Calculated properties

TaSb2 (No. 12); r2SCAN; electrons per atom (filled shells, Ta 5d) 4.2; band centre from the Fermi level (filled shells, Ta 5d) -2.48 eV; electrons per atom (filled shells, Sb 5s) 1.6; band centre from the Fermi level (filled shells, Sb 5s) -9.71 eV; electrons per atom (filled shells, Sb 5p) 3.4; band centre from the Fermi level (filled shells, Sb 5p) -3.45 eV
Na2ScOsO6 (No. 12); r2SCAN; energy of formation -2.07 eV per atom
U2Fe3Si5 (Ibam); r2SCAN; elastic constant (C11) 257 GPa; elastic constant (C12) 87.0 GPa; elastic constant (C13) 78.7 GPa; elastic constant (C22) 233 GPa; elastic constant (C23) 56.7 GPa; elastic constant (C33) 226 GPa
YIr2Si (No. 141); r2SCAN; electrons per atom (filled shells, Y 4d) 2.0; band centre from the Fermi level (filled shells, Y 4d) -2.97 eV; electrons per atom (filled shells, Ir 5d) 8.1; band centre from the Fermi level (filled shells, Ir 5d) -3.23 eV; electrons per atom (filled shells, Si 3p) 2.8; band centre from the Fermi level (filled shells, Si 3p) -4.43 eV
Cs2TlTcCl6 (No. 225); HSE06; calculated band gap 2.03 eV
Y2IrPd3Ga4 (No. 115); r2SCAN; electrons per atom (filled shells, Ga 4s) 1.1; band centre from the Fermi level (filled shells, Ga 4s) -6.96 eV; electrons per atom (filled shells, Ga 4p) 2.2; band centre from the Fermi level (filled shells, Ga 4p) -3.16 eV
PtGa3 (Cmcm); r2SCAN; elastic constant (C44) 43.9 GPa; elastic constant (C55) 73.8 GPa; elastic constant (C66) 21.9 GPa
Ca2SnS4 (No. 65); r2SCAN+rVV10; gap slope with pressure 12.9 meV/GPa; calculated gap slope with log volume -0.61 eV; calculated least direct gap slope with log volume -0.61 eV; hydrostatic bulk modulus 47.2 GPa
LiBF4 (No. 152); r2SCAN; quadrupole coupling size (B) 0.024 MHz; highest NQR line (B) 0.012 MHz
Pu4MoO10 (No. 166); r2SCAN; nearest neighbours (Mo–O) 2.06 Å; nearest neighbours (Pu–O) 2.31 Å
MnRhAs2 (Pmc21); HSE06; calculated band gap 0.00 eV
Rb2LaUTe4 (No. 10); r2SCAN+rVV10; electron mass (along b) 0.46 m_e; electron mass (at 8° from a) 0.48 m_e; electron mass (at 8° from the normal to the ab plane) 0.77 m_e
Ca3La3Pt4 (Amm2); r2SCAN; electrons outside the atoms per formula unit 0.23
Ni2RhP (Cmcm); r2SCAN; nearest neighbours (Ni–P) 2.24 Å; nearest neighbours (Rh–P) 2.36 Å
K3BrF2 (No. 71); r2SCAN+rVV10; mean electron mass 0.49 electron masses
Ca2NiIrSn4 (No. 38); r2SCAN; volume 21.9 Å³ per atom